Calculated properties

ZrSe2 (Cmcm) by r²SCAN+rVV10 → formation energy -1.4 eV/atom
alumotantite (AlTaO4), (010) surface by r2SCAN meta-GGA → surface energy 1.4 J/m2
TiBeGe (P6_3/mmc) by r2SCAN meta-GGA → net magnetic moment 0.0 μB/atom
NbAlSb (P4/nmm) by r2SCAN meta-GGA → mean energy of a set of vacancies 2.59 eV
PbInTeI (C2/m) by rev-vdW-DF2 → net magnetic moment 0.0 μB/atom
LiTeOF5 (P-1) by HSE06 hybrid DFT → calculated band gap 5.5 eV
Ti3NbTc4(112) (I4/mmm) by r2SCAN meta-GGA → surface energy 3.0 J/m2
CsAu3S2 (P-3m1) by r²SCAN+rVV10 → formation energy -0.5 eV/atom
K2AlH5 (P4/mmm) by HSEsol → calculated band gap 3.1 eV
SeO2 (I4/m) by DD-r²SCANH with spin-orbit coupling → calculated band gap 7.3 eV
Bi16NiTi15O56 (C2) by r2SCAN meta-GGA → density 7.32 g/cm³, energy above competing phases 25 meV/atom, cohesive energy 5.40 eV/atom
Ta2Co2GaSb (I-42d) by r²SCAN+rVV10 → formation energy -0.3 eV/atom